DFT results

compound  space group  theory  remark  relative energy E$_{rel}$ vs. the NiAs-type polymorph [meV per atom]
zincblende MgSe  F-43m  SOGGA11-X  doubtful: it includes the strain energy of another functional's geometry  -94.62
VP  I4$_1$md  RPA@r2SCAN  -  -6.99